Calculated properties

compound & case & theory & normal kinetic energy of the Al atom at 33.89 fs [eV] & normal kinetic energy of the Al atom at 39.78 fs [eV] & normal kinetic energy of the Al atom at 47.28 fs [eV] & normal kinetic energy of the Al atom at 55.07 fs [eV] & normal kinetic energy of the Al atom at 61.79 fs [eV] & normal kinetic energy of the Al atom at 70.11 fs [eV] \\
\hline
fluorinated α-Al₂O₃ (0001) with terminal and bridging F coverages of 5.1 and 5.1 nm⁻² & recoil ejection of Al from the surface, θ = 0° kick along the outward normal to Al, 24.94 eV, anchored by 5 Al-O and 1 Al-F bonds, 3.24 Å below the highest atom, 1.37 nm² cell, 0 K, single trajectory & r2SCAN molecular dynamics & 8.64 & 7.28 & 6.71 & 6.18 & 5.79 & 5.42 \\